First-principles data

We ran CCSD(T)//ωB97X-D3(BJ) on the gas-phase dissociative electron attachment e⁻ + MoF5(SH) → MoF4(SH) + F⁻ (remark: not checked against measurements; some of this molecule's thresholds have a large triples correction) and found that its thermochemical onset at 0 K is -0.30 eV.
When the gas-phase dissociative electron attachment e⁻ + Se(OH)(OtBu) → Se(OtBu) + OH⁻ is calculated with B2GP-PLYP-D3(BJ)//ωB97X-D3(BJ) (remark: not checked against measurements), the thermochemical onset at 0 K is 1.05 eV.
When the gas-phase dissociative ionization e⁻ + InH(NMe2)2 → InH(NMe2) + NMe2⁺ (rearranged) + 2 e⁻ is calculated with r2SCAN-D4//ωB97X-D3(BJ) (remark: not checked against measurements), the thermochemical onset at 0 K is 8.17 eV.
When the gas-phase dissociative ionization e⁻ + Cu(nacnac)(PF3) → Cu(PF3) + nacnac⁺ (rearranged) + 2 e⁻ (nacnac: N,N'-dimethyl-2,4-pentanediiminato) is calculated with ωB97M-V//ωB97X-D3(BJ) (remark: not checked against measurements), the thermochemical onset at 0 K is 8.83 eV.
When the gas-phase ion-pair formation e⁻ + GeMe3(NHMe) → GeMe2(NHMe)⁺ + CH3⁻ + e⁻ is calculated with CCSD(T)//ωB97X-D3(BJ) (remark: not checked against measurements), the thermochemical onset at 0 K is 9.06 eV.
We ran CCSD(T)//ωB97X-D3(BJ) on the gas-phase dissociative electron attachment e⁻ + Si(tBu)Cl3 → Si(tBu)Cl2⁻ + Cl (remark: not checked against measurements) and found that its thermochemical onset at 0 K is 2.51 eV.
When the gas-phase dissociative electron attachment e⁻ + CrCpF → CrCp⁻ + F is calculated with r2SCAN-D4//ωB97X-D3(BJ) (remark: not checked against measurements), the thermochemical onset at 0 K is 4.62 eV.
When gas-phase electron-impact dissociative ionization of BCl₂(hmds) to BCl₂⁺ + hmds, with 2 electrons outgoing (hmds: bis(trimethylsilyl)amido) is calculated with ωB97M-V//ωB97X-D3(BJ) (remark: not checked against measurements), the thermochemical onset at 0 K is 12.93 eV.